Q: What does r2SCAN give for an O atom (bonded to 1 In and 2 Zn; 3.78 Å from the defect) at an O vacancy holding one H (charge -1; as H on metal; the missing O was bonded to 1 In and 2 Ga; nearest metals Ga at 1.6 Å, In at 1.6 Å, Ga at 2.2 Å, In at 3.1 Å and Ga at 3.6 Å) in melt-quenched amorphous InGaZnO<sub>4</sub> (quench rate 3 K/ps) (remark: not checked against measurements; a learned potential made the glass; metals trap two of the electrons, and in HSE06 such forms are almost never as stable as charge +1; without the cell's charged background, about 0.2 eV higher per unit of positive charge; with the core hole its sign may differ)?
A: The initial-state contribution to the O 1s binding energy shift from the average over O atoms in the defect-free film is -0.50 eV and the initial-state contribution to the O 1s binding energy shift, referenced to the same atom with no defect present is -0.23 eV.

Task: estimate the r2SCAN result for an O atom (bonded to 1 Ga and 3 Zn; 3.41 Å from the defect) at an O vacancy holding one H (charge +1; as H on metal; the missing O was bonded to 2 In and 1 Ga; nearest metals Ga at 1.8 Å, In at 2.2 Å, In at 2.4 Å, Ga at 3.4 Å and Zn at 3.5 Å) in amorphous phase of In-Ga-Zn-O with 3:1:2 cation stoichiometry (remark: not checked against measurements; a learned potential made the glass; without the cell's charged background, about 0.2 eV higher per unit of positive charge; with the core hole its sign may differ).
Answer: initial-state contribution to the O 1s binding energy shift from the average over O atoms in the defect-free film 0.56 eV and initial-state contribution to the O 1s binding energy shift, referenced to the same atom with no defect present 0.03 eV

Q: What does r2SCAN give for an O atom (neighbours Zn at 1.96 Å (which has 4 O), In at 2.05 Å (4 O), In at 2.14 Å (5 O); 2.45 Å from the defect) at an O vacancy (charge +2; the missing O was bonded to 2 In and 1 Ga; nearest metals In at 2.2 Å, Ga at 2.5 Å, In at 2.5 Å, Zn at 3.4 Å and In at 3.9 Å) in amorphous phase of In-Ga-Zn-O with 1:1:2 cation stoichiometry (remark: not checked against measurements; a learned potential made the glass; includes a lasting rearrangement of the glass; without the cell's charged background, about 0.2 eV higher per unit of positive charge; with the core hole its sign may differ)?
A: The initial-state contribution to the O 1s binding energy shift from the average over O atoms in the defect-free film is -0.28 eV and the initial-state contribution to the O 1s binding energy shift, referenced to the same atom with no defect present is 0.56 eV.

Q: What does r2SCAN give for an O atom (bonded to 2 In and 1 Ga; 3.82 Å from the defect) at interstitial H (charge +1; as a hydroxyl; nearest metals Ga at 2.4 Å, In at 2.5 Å, Ga at 2.7 Å, Ga at 2.8 Å and In at 3.2 Å) in amorphous phase of In-Ga-Zn-O with 2:2:1 cation stoichiometry (remark: not checked against measurements; a learned potential made the glass; without the cell's charged background, about 0.2 eV higher per unit of positive charge; with the core hole its sign may differ)?
A: The initial-state contribution to the O 1s binding energy shift from the average over O atoms in the defect-free film is -0.47 eV and the initial-state contribution to the O 1s binding energy shift, referenced to the same atom with no defect present is 0.15 eV.

Task: estimate the r2SCAN result for an O atom (bonded to 3 In; 3.07 Å from the defect) at an O vacancy holding two H (charge 0; as two H on metals; the missing O was bonded to 4 In; nearest metals In at 2.0 Å, In at 2.2 Å, In at 2.3 Å, In at 2.6 Å and In at 3.7 Å) in amorphous In<sub>2</sub>O<sub>3</sub> (remark: not checked against measurements; a learned potential made the glass; with the core hole its sign may differ).
Answer: initial-state contribution to the O 1s binding energy shift from the average over O atoms in the defect-free film -0.06 eV and initial-state contribution to the O 1s binding energy shift, referenced to the same atom with no defect present 0.20 eV

Q: What does r2SCAN give for an O atom (bonded to 2 In and 2 Zn; 2.82 Å from the defect) at an O vacancy holding one H (charge +1; as H on metal; the missing O was bonded to 3 In; nearest metals In at 2.1 Å, In at 2.3 Å, In at 2.6 Å, In at 2.9 Å and In at 3.3 Å) in amorphous phase of In-Ga-Zn-O with 5:1:6 cation stoichiometry (remark: not checked against measurements; a learned potential made the glass; without the cell's charged background, about 0.2 eV higher per unit of positive charge; with the core hole its sign may differ)?
A: The initial-state contribution to the O 1s binding energy shift from the average over O atoms in the defect-free film is 0.04 eV and the initial-state contribution to the O 1s binding energy shift, referenced to the same atom with no defect present is 0.03 eV.